cubic TaC was studied in DFT-HSE06 (remark: not checked against measurements), where its total Fermi surface area, summed over both spins equals 43.7 Å⁻², its mean Fermi velocity v_F equals 11.6 ×10⁵ m/s and its Fermi-level DOS per atom equals 0.262 states/(eV atom).

LuRu3B2 (space group P6/mmm, No. 191) was studied in DFT-HSE06 (remark: not checked against measurements; the lattice has imaginary phonons at 295 K in one or more functionals; this method has a lower state, which isn't used), where its total Fermi surface area, summed over both spins equals 29.6 Å⁻², its mean Fermi velocity v_F equals 5.02 ×10⁵ m/s and its Fermi-level DOS per atom equals 0.593 states/(eV atom).

Within TASK, CuAuSn (space group I4/mmm, No. 139) (remark: not checked against measurements) is found to have a total Fermi surface area, summed over both spins of 28.6 Å⁻², a mean Fermi velocity v_F of 12.7 ×10⁵ m/s and a Fermi-level DOS per atom of 0.268 states/(eV atom).

Within DFT-HSE06, HfNi2Si2 (space group I4/mmm) (remark: not checked against measurements) is found to have a total Fermi surface area, summed over both spins of 31.2 Å⁻², a mean Fermi velocity v_F of 7.82 ×10⁵ m/s and a Fermi-level DOS per atom of 0.341 states/(eV atom).

Ni2Ga3 (space group P-3m1, No. 164) was studied in DFT-HSE06 (remark: not checked against measurements), where its total Fermi surface area, summed over both spins equals 24.2 Å⁻², its mean Fermi velocity v_F equals 10.3 ×10⁵ m/s and its Fermi-level DOS per atom equals 0.220 states/(eV atom).

LiAg2Al (space group Fm-3m, No. 225) was studied in DFT-PBEsol (remark: not checked against measurements), where its total Fermi surface area, summed over both spins equals 35.4 Å⁻², its mean Fermi velocity v_F equals 12.5 ×10⁵ m/s and its Fermi-level DOS per atom equals 0.269 states/(eV atom).

YRh2Si2 (space group I4/mmm, No. 139) was studied in RPBE (remark: not checked against measurements), where its total Fermi surface area, summed over both spins equals 19.8 Å⁻², its mean Fermi velocity v_F equals 5.36 ×10⁵ m/s and its Fermi-level DOS per atom equals 0.520 states/(eV atom).

Within r2SCAN with spin–orbit coupling, SrNi3Ge2 (space group P63/mmc) (remark: not checked against measurements) is found to have a total Fermi surface area, summed over both spins of 23.0 Å⁻², a mean Fermi velocity v_F of 6.32 ×10⁵ m/s and a Fermi-level DOS per atom of 0.434 states/(eV atom).